Calculated properties

Formula & Space group & System & Functional & Remark & Result \\
\hline
Ti2Co3Ge & P63/mmc & (10-10) facet, 4.2 Å film & LDA & - & mean density of states in a window of roughly ±0.2 eV centred on E_F 1.213 states/eV per atom \\
Sr5Ca2 & C2/m & (001) facet, 9.1 Å film & HSE06 & - & mean density of states in a window of roughly ±0.2 eV centred on E_F 1.025 states/eV per atom \\
NiIn2 & Fddd & (010) facet, 7.0 Å film & r2SCAN & - & mean density of states in a window of roughly ±0.2 eV centred on E_F 0.536 states/eV per atom \\
VSn & P6/mmm & (10-11) surface, 7.6 Å film & SCAN+rVV10 & doubtful: the average over energy may be far from the value at the Fermi level itself, and can even change the other way & mean density of states in a window of roughly ±0.2 eV centred on E_F 0.847 states/eV per atom \\
ScHfP2 & I41/amd & (110) facet, 5.5 Å film & r2SCAN & - & mean density of states in a window of roughly ±0.2 eV centred on E_F 0.405 states/eV per atom \\
CoPt2Ni4 & - & (100) slab, about 8 Å thick (on the ordered crystal's own axes), with Fe for the outermost Pt & r2SCAN & - & mean density of states in a window of roughly ±0.2 eV centred on E_F 0.920 states/eV per atom; degree of spin polarisation around E_F -65.30 %; largest local spin magnetic moment μ_spin 3.210 Bohr magnetons \\
NiAuIn2 & - & (11-20) film, about 8 Å thick, with Sn for the outermost In & PBEsol & - & mean density of states in a window of roughly ±0.2 eV centred on E_F 0.553 states/eV per atom \\
ScNiSn & F-43m & (110) facet, 6.5 Å film & r2SCAN & - & mean density of states in a window of roughly ±0.2 eV centred on E_F 0.897 states/eV per atom \\